compound, space group, system, theory, result
LaYP2, "R-3m, #166", -, DFT-PBEsol, density of states N(E) averaged over approximately EF ± 0.4 eV 0.155 states/eV per atom
Ti2Bi, "I4/mmm, #139", "lead dopant on a bismuth site (PbBi), substituted fraction x = 1/10", DFT (r2SCAN), lattice parameter a 4.137 Å; lattice parameter c 14.31 Å; ⟨d⟩ from the doped site to its 9 NNs 2.923 Å; volumetric strain based on volume per atom -0.265 %